Calculated properties

Calculations on Ti3PO2 (space group P-3m1) with r²SCAN yield an electrons per atom (filled shells, Ti 3d) of 2.8, a band centre from the Fermi level (filled shells, Ti 3d) of -2.91 eV, an electrons per atom (filled shells, P 3p) of 3.8, a band centre from the Fermi level (filled shells, P 3p) of -4.25 eV, an electrons per atom (filled shells, O 2p) of 5.0 and a band centre from the Fermi level (filled shells, O 2p) of -7.38 eV.
With r²SCAN, we obtain for Al2AsS4 (space group P4/nnc, no. 126) an electrons per atom (filled shells, Al 3p) of 1.6, an electrons per atom (filled shells, As 4s) of 1.9, a band centre from the valence band top (filled shells, As 4s) of -9.43 eV, an electrons per atom (filled shells, As 4p) of 2.6, an electrons per atom (filled shells, S 3p) of 4.7 and a band centre from the valence band top (filled shells, S 3p) of -2.45 eV.
Calculations on Sc2AgSi2 (space group P4/mbm, no. 127) with r²SCAN yield an electrons per atom (filled shells, Sc 3d) of 2.0, a band centre from the Fermi level (filled shells, Sc 3d) of -1.87 eV, an electrons per atom (filled shells, Ag 4d) of 9.7, a band centre from the Fermi level (filled shells, Ag 4d) of -5.42 eV, an electrons per atom (filled shells, Si 3p) of 3.2 and a band centre from the Fermi level (filled shells, Si 3p) of -3.16 eV.
With r²SCAN, we obtain for Y2MnNi3As4 (space group P-4m2, no. 115) an electrons per atom (filled shells, Y 4d) of 2.2, an electrons per atom (filled shells, Mn 3d) of 5.6, a band centre from the Fermi level (filled shells, Mn 3d) of -2.99 eV, an electrons per atom (filled shells, Ni 3d) of 8.9, a band centre from the Fermi level (filled shells, Ni 3d) of -2.29 eV and an electrons per atom (filled shells, As 4s) of 1.6.
Calculations on Sr3Au3Ga8 (space group C2/m, no. 12) with r²SCAN yield an electrons per atom (filled shells, Au 5d) of 9.6, a band centre from the Fermi level (filled shells, Au 5d) of -5.06 eV, an electrons per atom (filled shells, Ga 4s) of 1.3, a band centre from the Fermi level (filled shells, Ga 4s) of -6.20 eV, an electrons per atom (filled shells, Ga 4p) of 2.3 and a band centre from the Fermi level (filled shells, Ga 4p) of -3.11 eV.
With r²SCAN, we obtain for Fr4OsO6 (space group R-3c, no. 167) an electrons per atom (filled shells, Os 5d) of 4.7, a band centre from the valence band top (filled shells, Os 5d) of -4.95 eV, an electrons per atom (filled shells, O 2p) of 4.9 and a band centre from the valence band top (filled shells, O 2p) of -1.67 eV.
With r²SCAN, we obtain for LaPtAl3 (space group Pnma, no. 62) an electrons per atom (filled shells, Al 3p) of 2.1 and a band centre from the Fermi level (filled shells, Al 3p) of -3.19 eV.
With r2SCAN+rVV10, we obtain for Pu(HF2)F3 (space group C2/c, no. 15) an electrons per atom (filled shells, Pu 6d) of 1.1, a band centre from the valence band top (filled shells, Pu 6d) of -4.58 eV, an electrons per atom (filled shells, Pu 5f) of 4.7, a band centre from the valence band top (filled shells, Pu 5f) of -1.02 eV, an electrons per atom (filled shells, H 1s) of 0.3 and a band centre from the valence band top (filled shells, H 1s) of -8.30 eV.
With r²SCAN, we obtain for Sc4IrGe8 (space group Pmm2) an electrons per atom (filled shells, Sc 3d) of 1.9, a band centre from the Fermi level (filled shells, Sc 3d) of -2.06 eV, an electrons per atom (filled shells, Ir 5d) of 8.1, a band centre from the Fermi level (filled shells, Ir 5d) of -3.39 eV, an electrons per atom (filled shells, Ge 4s) of 1.4 and a band centre from the Fermi level (filled shells, Ge 4s) of -8.64 eV.
Calculations on Ca2Au3Zn (space group Cm, no. 8) with r²SCAN yield an electrons per atom (filled shells, Au 5d) of 9.8, a band centre from the Fermi level (filled shells, Au 5d) of -4.75 eV, an electrons per atom (filled shells, Zn 3d) of 10 and a band centre from the Fermi level (filled shells, Zn 3d) of -7.61 eV.
With r²SCAN, we obtain for Ti5PdZn4 (space group Pmmm, no. 47) an electrons per atom (filled shells, Ti 3d) of 3.1, a band centre from the Fermi level (filled shells, Ti 3d) of -1.49 eV, an electrons per atom (filled shells, Pd 4d) of 9.2, a band centre from the Fermi level (filled shells, Pd 4d) of -3.80 eV, an electrons per atom (filled shells, Zn 3d) of 9.9 and a band centre from the Fermi level (filled shells, Zn 3d) of -7.23 eV.
With r²SCAN, we obtain for YCu2Sn2 (space group P4/nmm) an electrons per atom (filled shells, Sn 5p) of 3.2 and a band centre from the Fermi level (filled shells, Sn 5p) of -3.29 eV.
Calculations on Sr4Ag2Au5 (space group P2/m, no. 10) with r²SCAN yield an electrons per atom (filled shells, Ag 4d) of 9.9, a band centre from the Fermi level (filled shells, Ag 4d) of -5.05 eV, an electrons per atom (filled shells, Au 5d) of 9.9 and a band centre from the Fermi level (filled shells, Au 5d) of -4.50 eV.
With r²SCAN, we obtain for LiHf(CO3)(PO4) (space group Pmn21, no. 31) an electrons per atom (filled shells, Hf 5d) of 1.7, a band centre from the valence band top (filled shells, Hf 5d) of -4.01 eV, an electrons per atom (filled shells, C 2p) of 1.4, a band centre from the valence band top (filled shells, C 2p) of -5.49 eV, an electrons per atom (filled shells, P 3p) of 1.0 and a band centre from the valence band top (filled shells, P 3p) of -5.37 eV.
With r²SCAN, we obtain for MoOs3 (space group P63/mmc) an electrons per atom (filled shells, Mo 4d) of 5.2, a band centre from the Fermi level (filled shells, Mo 4d) of -3.01 eV, an electrons per atom (filled shells, Os 5d) of 6.8 and a band centre from the Fermi level (filled shells, Os 5d) of -3.33 eV.
With r²SCAN, we obtain for In5Ga6 (space group C2/m) an electrons per atom (filled shells, Ga 4p) of 2.0 and a band centre from the Fermi level (filled shells, Ga 4p) of -3.65 eV.